DFT results

crystal & symmetry & system & method & lowest Γ-point phonon frequency excluding acoustic modes (imaginary reported as negative) [cm-1] \\
\hline
Cd2HgTe5Zn2 & R3m, no. 160 & - & Stillinger-Weber (force field) & 25.78 \\
Al3Cu2Pt & Cmmm, no. 65 & - & GGA-PBEsol & 93.35 \\
Ba2O8Sn3 & C2/m, no. 12 & - & HSE06 & 96.80 \\
InS3Sc & P21/m, no. 11 & +1.5% axial strain in the [010] direction & HSE06+D3 & 28.35 \\